Calculated properties

compound  space group  case  theory  remark  result
bixbyite In2O3  Ia-3  F on O's site next to a vacancy of In, on the In site with 6 O neighbours at a mean 2.19 Å, net spin 2 μB at charge +2 and 1 μB at charge +1  HSE06 hybrid DFT  the same atoms are lower as another defect; the carrier changes its orbital on the way; the host also self-traps holes; from an extrapolated curve; such barriers missed their lab check, and real ones can be far lower  E_b,p (classical, CC diagram, q = +1 before capture) 0.04 eV
beta-Ga2O3  C2/m, No. 12  pair made of a vacant O site and a substitutional Al impurity at the Ga site (Va_O–Al_Ga), 3 Ga around the O site (mean 1.91 Å) and 6 O around the Ga site (mean 2.00 Å), M = 0 μ_B for charge +2, 1 μ_B for charge +1, charge +2 in its metastable form  HSE06 hybrid DFT  one charge is never the lowest (negative U); the pair isn't bound at some charges; one vibration describes it poorly; from an extrapolated curve; such barriers missed their lab check, and real ones can be far lower  classical electron capture barrier at charge +2 from the configuration coordinate diagram 0.24 eV; non-radiative electron-capture barrier by Marcus theory, starting from charge state +2 0.14 eV
CaF2  Fm-3m  O on F's site, net spin 1 μB at charge +2 and 0 μB at charge +1  HSE06 hybrid DFT  such barriers missed their lab check, and real ones can be far lower  E_b,p (classical, CC diagram, q = +1 before capture) 0.18 eV
monoclinic HfO2  P21/c  N on O's site next to Ta on Hf's site, on the O site with 3 Hf neighbours at a mean 2.08 Å, net spin 1 μB at charge +3 and 0 μB at charge +2, in a metastable form at charge +3  HSE06 hybrid DFT  one charge is never the lowest (negative U); the pair isn't bound at some charges; the host also self-traps holes; such barriers missed their lab check, and real ones can be far lower  E_b,p (classical, CC diagram, q = +2 before capture) 0.00 eV; Marcus barrier for hole capture in charge state +2 0.00 eV
zincite (ZnO)  -  substitutional Te impurity at the O site (Te_O), net magnetization 0 μB (q = +6), 1 μB (q = +5)  DD-r2SCAN  the same atoms are lower as another defect; it has rearranged away from the named sites; one charge is never the lowest (negative U); an unsure charge correction; one vibration describes it poorly; the carrier changes its orbital on the way; such barriers missed their lab check, and real ones can be far lower  E_b,p (classical, CC diagram, q = +5 before capture) 0.28 eV
wurtzite GaN  P6_3mc, No. 186  pair made of a vacant Ga site and a substitutional Si impurity at the Ga site (Va_Ga–Si_Ga), net magnetization 1 μB (q = -1), 0 μB (q = -2)  r2SCAN meta-GGA  such barriers missed their lab check, and real ones can be far lower  classical electron capture barrier at charge -1 from the configuration coordinate diagram 0.08 eV; non-radiative electron-capture barrier by Marcus theory, starting from charge state -1 0.17 eV; Marcus barrier for hole capture in charge state -2 0.54 eV
β-Si3N4  P63/m  Ge on Si's site next to P on Si's site, net spin 1 μB at charge 0 and 0 μB at charge -1, in a metastable form at charge -1  HSE06 hybrid DFT  one charge is never the lowest (negative U); from an extrapolated curve; such barriers missed their lab check, and real ones can be far lower  E_b,p (classical, CC diagram, q = -1 before capture) 1.68 eV
corundum (Al2O3)  -  substitutional Mo impurity at the Al site (Mo_Al), net magnetization 1 μB (q = +2), 2 μB (q = +1)  HISS  from an extrapolated curve; such barriers missed their lab check, and real ones can be far lower  E_b,p (classical, CC diagram, q = +1 before capture) 0.39 eV
2H-WS2  P63/mmc  C on S's site, net spin 0 μB at charge 0 and 1 μB at charge -1  DD-r2SCAN  from an extrapolated curve; such barriers missed their lab check, and real ones can be far lower  classical electron capture barrier at charge 0 from the configuration coordinate diagram 1.24 eV; E_b,p (classical, CC diagram, q = -1 before capture) 0.89 eV
monoclinic ZrO2  P2_1/c, No. 14  substitutional As impurity at the O site (As_O), at the O site with 3 Zr neighbors (average distance 2.09 Å), spin moment 0 μB in the +5 charge state and 1 μB in the +4 charge state, with the +4 charge state in a metastable structure  HSE06 hybrid DFT  it has rearranged away from the named sites; one charge is never the lowest (negative U); the host also self-traps holes; such barriers missed their lab check, and real ones can be far lower  E_b,p (classical, CC diagram, q = +4 before capture) 0.88 eV; Marcus barrier for hole capture in charge state +4 1.03 eV
α-quartz SiO2  -  pair made of a substitutional F impurity at the O site and a substitutional C impurity at the O site (F_O–C_O), net magnetization 1 μB (q = 0), 0 μB (q = -1)  HISS  such barriers missed their lab check, and real ones can be far lower  classical electron capture barrier at charge 0 from the configuration coordinate diagram 1.23 eV; non-radiative electron-capture barrier by Marcus theory, starting from charge state 0 1.23 eV
zinc-blende GaAs  F-43m  As on Ga's site next to interstitial H, net spin 1 μB at charge 0 and 0 μB at charge -1  HSE06 hybrid DFT  one charge is never the lowest (negative U); such barriers missed their lab check, and real ones can be far lower  classical electron capture barrier at charge 0 from the configuration coordinate diagram 0.06 eV; non-radiative electron-capture barrier by Marcus theory, starting from charge state 0 0.06 eV; Marcus barrier for hole capture in charge state -1 2.22 eV
4H-SiC  P63mc  vacancy of Si next to interstitial F, on the hexagonal site of Si, net spin 1 μB at charge 0 and 2 μB at charge -1  DD-r2SCAN  the spin is unsure; may be a broken-symmetry spin state; from an extrapolated curve; such barriers missed their lab check, and real ones can be far lower  E_b,p (classical, CC diagram, q = -1 before capture) 1.66 eV
HfZrO4  Pc  S on O's site, on the O site with 2 Hf + 2 Zr neighbours at a mean 2.19 Å, net spin 1 μB at charge +5 and 0 μB at charge +4, in a metastable form at charge +4  r2SCAN meta-GGA  it has rearranged away from the named sites; one charge is never the lowest (negative U); an unsure charge correction; one vibration describes it poorly; a lower structure may be missing; from an extrapolated curve; such barriers missed their lab check, and real ones can be far lower  classical electron capture barrier at charge +5 from the configuration coordinate diagram 1.74 eV; non-radiative electron-capture barrier by Marcus theory, starting from charge state +5 0.78 eV
hexagonal La2O3  P-3m1, No. 164  substitutional Cr impurity at the La site (Cr_La), net magnetization 3 μB (q = 0), 4 μB (q = -1)  DD-r2SCAN  one vibration describes it poorly; the host also self-traps holes; from an extrapolated curve; such barriers missed their lab check, and real ones can be far lower  E_b,p (classical, CC diagram, q = -1 before capture) 1.74 eV
diamond cubic Si  -  pair made of an interstitial C atom and Al at a substitutional site (C_i–Al_Si), net spin moment: 1 μB for charge 0, 0 μB for charge -1, metastable defect configuration for charge 0  HISS  such barriers missed their lab check, and real ones can be far lower  classical electron capture barrier at charge 0 from the configuration coordinate diagram 0.35 eV; non-radiative electron-capture barrier by Marcus theory, starting from charge state 0 0.33 eV; Marcus barrier for hole capture in charge state -1 1.05 eV
2H-WSe2  P6_3/mmc, No. 194  substitutional Cl impurity at the Se site (Cl_Se), net magnetization 0 μB (q = +1), 1 μB (q = 0)  HISS  the carrier changes its orbital on the way; from an extrapolated curve; such barriers missed their lab check, and real ones can be far lower  classical electron capture barrier at charge +1 from the configuration coordinate diagram 0.06 eV
rutile TiO2  -  vacant Ti site (Va_Ti), net magnetization 1 μB (q = -3), 0 μB (q = -4)  HSE06 hybrid DFT  one charge is never the lowest (negative U); an unsure charge correction; depends on the cell's size; such barriers missed their lab check, and real ones can be far lower  classical electron capture barrier at charge -3 from the configuration coordinate diagram 0.43 eV
C  Fd-3m  Pt on C's site, net spin 3 μB at charge -1 and 2 μB at charge -2  r2SCAN meta-GGA  one charge would lose its carrier to a band; the carrier changes its orbital on the way; such barriers missed their lab check, and real ones can be far lower  classical electron capture barrier at charge -1 from the configuration coordinate diagram 0.39 eV; non-radiative electron-capture barrier by Marcus theory, starting from charge state -1 0.41 eV
ZnGaInO4  P2/m, No. 10  pair made of an O self-interstitial and a substitutional Hf impurity at the In site (O_i–Hf_In), ordered-cation cell, In site, coordination number 6 (O), d_avg = 2.19 Å, M = 1 μB (q = 0), M = 0 μB (q = -1)  HISS  one charge is never the lowest (negative U); such barriers missed their lab check, and real ones can be far lower  classical electron capture barrier at charge 0 from the configuration coordinate diagram 0.05 eV; non-radiative electron-capture barrier by Marcus theory, starting from charge state 0 0.03 eV; E_b,p (classical, CC diagram, q = -1 before capture) 0.45 eV; Marcus barrier for hole capture in charge state -1 0.18 eV
bromellite (BeO)  -  substitutional F impurity at the O site (F_O), net spin moment: 1 μB for charge -2, 0 μB for charge -3, metastable defect configuration for charge -3  HSE06 hybrid DFT  one charge is never the lowest (negative U); such barriers missed their lab check, and real ones can be far lower  classical electron capture barrier at charge -2 from the configuration coordinate diagram 0.24 eV; non-radiative electron-capture barrier by Marcus theory, starting from charge state -2 0.17 eV
rhombohedral AlLaO3  -  vacant Al site (Va_Al), net magnetization 1 μB (q = -2), 0 μB (q = -3)  DD-r2SCAN  one charge is never the lowest (negative U); the carrier changes its orbital on the way; such barriers missed their lab check, and real ones can be far lower  classical electron capture barrier at charge -2 from the configuration coordinate diagram 1.52 eV; Marcus barrier for hole capture in charge state -3 0.00 eV